{"compound": "ordered Hf₀.₇₅Zr₀.₂₅Se₀.₅S₀.₅Te", "space_group": "Cm", "method": "PBE+D3(BJ)", "density of states within about 0.4 eV of the Fermi level [states/eV per atom]": 0.216, "energy of mixing from Hf3ZrSe4Te4 and Hf3ZrS4Te4 in the Cm structure [meV/atom]": 1.366}
{"compound": "ordered Hf₀.₅Ti₀.₅SiO₄", "space_group": "I4̄m2", "system": "N(O) center (site 2 of 2), substituted fraction x = 1/24", "method": "DFT-LDA", "net spin moment of the cell [μB]": 1, "largest spin moment on one atom [μB]": 0.492}
{"compound": "SnSiGe2O8", "space_group": "C2", "method": "HSE06@PBE", "calculated band gap [eV]": 4.86}
{"compound": "E-phase TiNiSi(001)", "system": "3.5 Å thin film", "method": "GGA-PBEsol", "surface energy [J/m2]": 2.60}
{"compound": "Ga₂PN", "space_group": "P4̄m2", "method": "HSEsol", "calculated band gap [eV]": 0.24}
{"compound": "beta-InSe", "space_group": "P63/mmc", "system": "Pb substituting for In, 1 in 16", "method": "PBE+D3", "remark": "doubtful: it includes the strain energy of another functional's geometry", "substitution energy [eV]": 1.10}
{"compound": "PbGeSSe", "space_group": "Pmn21", "system": "(100) surface, 8.1 Å film", "method": "GGA-PBEsol", "mean distance to the nearest neighbour [Å]": 2.581, "distance between the film's outermost nuclei [Å]": 6.294, "shortest distance between two atoms [Å]": 2.387}
{"compound": "Al₇P₃As₂Sb₂", "space_group": "R3m", "system": "neutral V(Sb) center (site 1 of 2), 56-atom simulation cell", "method": "GGA-PBEsol", "remark": "doubtful", "net spin moment of the cell [μB]": 0.933}
{"compound": "HfSiO4", "space_group": "F-43m", "system": "Ag substituting for Si, 1 in 4", "method": "GGA-PBE", "mean distance from the doped site to its 4 nearest neighbours [Å]": 1.960}
{"compound": "L10 MnGa", "space_group": "P4/mmm", "system": "(110) surface, 5.8 Å film", "method": "r²SCAN", "density of states within about 0.2 eV of the Fermi level [states/eV per atom]": 0.571, "spin polarisation near the Fermi level [%]": -45.85, "largest spin moment on one atom [μB]": 3.794}
{"compound": "CoNi₄Al₅", "space_group": "Cmmm", "method": "BLYP", "density of states within about 0.4 eV of the Fermi level [states/eV per atom]": 0.481, "spin polarisation near the Fermi level [%]": 0.36, "largest spin moment on one atom [μB]": 0.244}
{"compound": "MgCdZn3S5", "space_group": "R3m", "system": "(11-20) surface, 3.9 Å film", "method": "GGA-PBEsol", "surface energy [J/m2]": 0.40}
{"compound": "Na2LiGaAs2", "space_group": "Cmce", "system": "(110) surface, 13.9 Å film", "method": "PBE0@PBE", "ionization energy [eV]": 4.85}
{"compound": "β-Sn3N4", "space_group": "P63/m", "system": "(0001) surface, 8.7 Å film", "method": "PBEsol+D3", "work function [eV]": 5.62}
{"compound": "KF(001)", "space_group": "Fm3̄m", "system": "10.6 Å thin film", "method": "DFT-LDA", "remark": "doubtful: it includes the strain energy of another functional's geometry", "surface energy [J/m2]": 0.29}
{"compound": "2H-MoTe2", "space_group": "P63/mmc", "method": "rev-vdW-DF2", "mean electron mass [m_e]": 0.49}
{"compound": "2-MnP₄(010)", "system": "10.7 Å thin film", "method": "GGA-PBEsol", "remark": "doubtful", "surface energy [J/m2]": 1.10}
{"compound": "GeNiSi", "space_group": "F-43m", "system": "(110) surface, 7.8 Å film", "method": "GGA-PBEsol", "work function [eV]": 4.73}
{"compound": "SnSi₅C₆", "space_group": "P3m1", "system": "Sb(Si) center (site 2 of 5), substituted fraction x = 1/20", "method": "optB88-vdW", "remark": "doubtful", "net spin moment of the cell [μB]": 0.001, "largest spin moment on one atom [μB]": 0.000}
{"compound": "Hf₂Ti₂C₃N", "space_group": "R3m", "system": "B(C) center (site 2 of 3), x_B = 8.33%", "method": "GGA-PBEsol", "lattice constant a [Å]": 3.150, "lattice constant c [Å]": 30.70, "mean distance from the doped site to its 6 nearest neighbours [Å]": 2.255, "change in volume per atom [%]": 0.632}
{"compound": "ordered Sn₀.₈₇₅Ge₀.₁₂₅", "space_group": "P4̄3m", "system": "Ga(Ge) center, substituted fraction x = 1/4", "method": "r²SCAN", "remark": "doubtful", "density of states within about 0.4 eV of the Fermi level [states/eV per atom]": 0.122}
{"compound": "TiSSe", "space_group": "P3m1", "system": "2D form, 5-layer", "method": "PBE+D3(BJ)", "cleavage energy [J/m2]": 0.56}
{"compound": "ordered Sn₀.₇₅Si₀.₂₅SSe", "space_group": "P1", "method": "GGA-PBEsol", "energy of formation [eV/atom]": -0.37}
{"compound": "Bi₅SbTe₅Se", "space_group": "P3m1", "method": "DFT-LDA", "energy of formation [eV/atom]": -0.18}